DFT results

Al3Zr [I4/mmm], Co on Al's site, the 4e Al site, D023 structure / PBEsol / local magnetic moment of the Co defect atom along the cell's 1.15 μB
Ir [Fm-3m], Co on Ir's site / PBEsol / local magnetic moment of the Co defect atom along the cell's 1.21 μB
Mo$_3$Al [Pm$\bar{3}$n], cobalt replacing molybdenum (CoMo) / RPBE (remark: it's magnetic in only some functionals) / local magnetic moment of the Co defect atom along the cell's 0.00 μB
RhSi [Pnma], cobalt replacing silicon (CoSi) / PBEsol / local magnetic moment of the Co defect atom along the cell's 1.83 μB
Ru [P63/mmc], Co on Ru's site / RPBE (remark: it's magnetic in only some functionals) / local magnetic moment of the Co defect atom along the cell's 0.00 μB
TiSi$_2$ [Fddd], cobalt replacing silicon (CoSi), with a the shortest axis and c the longest / RPBE (remark: it's magnetic in only some functionals) / local magnetic moment of the Co defect atom along the cell's 1.18 μB
IrAl [Pm$\bar{3}$m], cobalt replacing aluminum (CoAl) / RPBE / local magnetic moment of the Co defect atom along the cell's 1.77 μB
VSi2 [P6222], Co on Si's site / RPBE (remark: it's magnetic in only some functionals) / local magnetic moment of the Co defect atom along the cell's 0.92 μB